Calculated properties

gas-phase reaction Rh(acac)(C2H4)2 → Rh(C2H4)2 + acac, acac: acetylacetonato | PBE0-D3(BJ) (remark: not checked against measurements) | enthalpy of bond dissociation at 298 K 351.1 kJ mol⁻¹ | entropy of reaction, ΔS_rxn (T = 298 K, P = 1 bar) 225 J/(mol K)
gas-phase reaction Cu(C5Me5) → Cu + C5Me5 | r2SCAN-D4//PBE0-D3(BJ) (remark: not checked against measurements) | enthalpy of bond dissociation at 298 K 171.4 kJ mol⁻¹
gas-phase reaction SbCl2(OEt) → SbCl2 + OEt | ωB97M(2)//PBE0-D3(BJ) (remark: not checked against measurements) | enthalpy of bond dissociation at 298 K 313.8 kJ mol⁻¹
gas-phase reaction WOF4(NHMe2) → WOF4 + HNMe2 | CCSD(T)//PBE0-D3(BJ) | enthalpy of bond dissociation at 298 K 127.3 kJ mol⁻¹
the gas-phase reaction SnCl(NH2)3 → SnCl(NH2)2 + NH2 | ωB97M(2)//PBE0-D3(BJ) (remark: not checked against measurements) | enthalpy of bond dissociation at 298 K 313.4 kJ mol⁻¹
gas-phase reaction BiPh3 → BiPh2 + Ph | ωB97M-V//PBE0-D3(BJ) (remark: not checked against measurements) | enthalpy of bond dissociation at 298 K 256.4 kJ mol⁻¹ | reaction free energy at 298 K and 1 bar 198 kJ mol⁻¹ | reaction free energy at 500 K and 1 bar 155 kJ mol⁻¹ | reaction free energy at 700 K and 1 bar 113 kJ mol⁻¹
gas-phase reaction SiH3(NSi2H6) → SiH2(NSi2H6) + H, NSi2H6: disilylamido | CCSD(T)//PBE0-D3(BJ) | enthalpy of bond dissociation at 298 K 382.8 kJ mol⁻¹
the gas-phase reaction GeCl3 → GeCl2 + Cl | r2SCAN-D4//PBE0-D3(BJ) | enthalpy of bond dissociation at 298 K 208.6 kJ mol⁻¹
gas-phase reaction SeHEt → SeH + Et | PBE0-D3(BJ) | enthalpy of bond dissociation at 298 K 256.6 kJ mol⁻¹ | entropy of reaction, ΔS_rxn (T = 298 K, P = 1 bar) 156 J/(mol K)
gas-phase reaction AsH2(NEtMe) → AsH2 + NEtMe | ωB97M-V//PBE0-D3(BJ) (remark: not checked against measurements) | enthalpy of bond dissociation at 298 K 218.1 kJ mol⁻¹ | reaction free energy at 298 K and 1 bar 165 kJ mol⁻¹ | reaction free energy at 500 K and 1 bar 129 kJ mol⁻¹ | reaction free energy at 700 K and 1 bar 94 kJ mol⁻¹
gas-phase reaction ScCl2(NEt2) → ScCl2 + NEt2 | PBE0-D3(BJ) (remark: not checked against measurements) | enthalpy of bond dissociation at 298 K 362.8 kJ mol⁻¹ | entropy of reaction, ΔS_rxn (T = 298 K, P = 1 bar) 182 J/(mol K)
gas-phase reaction BMe2F → BMe2 + F | ωB97M-V//PBE0-D3(BJ) (remark: not checked against measurements) | enthalpy of bond dissociation at 298 K 712.9 kJ mol⁻¹ | reaction free energy at 298 K and 1 bar 670 kJ mol⁻¹ | reaction free energy at 500 K and 1 bar 639 kJ mol⁻¹ | reaction free energy at 700 K and 1 bar 608 kJ mol⁻¹
gas-phase reaction SeI → Se + I | ωB97M-V//PBE0-D3(BJ) (remark: spin-orbit coupling is treated only roughly) | enthalpy of bond dissociation at 298 K 177.0 kJ mol⁻¹ | reaction free energy at 298 K and 1 bar 149 kJ mol⁻¹ | reaction free energy at 500 K and 1 bar 130 kJ mol⁻¹ | reaction free energy at 700 K and 1 bar 110 kJ mol⁻¹
the gas-phase reaction TaF5(NH2Me) → TaF5 + MeNH2 | ωB97M-V//PBE0-D3(BJ) (remark: not checked against measurements) | enthalpy of bond dissociation at 298 K 143.1 kJ mol⁻¹ | reaction free energy at 298 K and 1 bar 97 kJ mol⁻¹ | reaction free energy at 500 K and 1 bar 66 kJ mol⁻¹ | reaction free energy at 700 K and 1 bar 35 kJ mol⁻¹
gas-phase reaction Ir(C5Me5)(chd) → Ir(chd) + C5Me5, chd: 1,3-cyclohexadiene | CCSD(T)//PBE0-D3(BJ) (remark: not checked against measurements) | enthalpy of bond dissociation at 298 K 532.0 kJ mol⁻¹
gas-phase reaction ZnH(OEt) → ZnH + OEt | PBE0-D3(BJ) (remark: not checked against measurements) | enthalpy of bond dissociation at 298 K 341.9 kJ mol⁻¹ | entropy of reaction, ΔS_rxn (T = 298 K, P = 1 bar) 153 J/(mol K)